Calculated properties

r2SCAN on r2SCAN+rVV10 geometries gives a C atom (bonded to O and Co; one of 2 alike) of intact adsorbed Co2(CO)8 on bare Cu(111) (coverage 1.14 per nm²) (remark: at best metastable, as a reacted form is lower; a charge-transfer final state, so the main line may lie higher) a Bader charge of C (with the core hole, counting its charge) of 0.39 e and an adsorbate's gain of Bader electrons with the core hole (which overstates the charge transfer) of 0.98. BEEF-vdW on rev-vdW-DF2 geometries gives an ordered monolayer of the thiol C7H8S (R-SH → RS* + H*, R = benzyl, H* on a surface anion) on bare (-111) surface of the monoclinic polymorph of ZrO2 (4.51 molecules per nm², 2 per cell) (remark: not checked against measurements; protons moved, so the layer isn't quite the equation's product) a reaction energy per molecule (from the uncoated surface and the gas, negative if favourable) of -0.97 eV.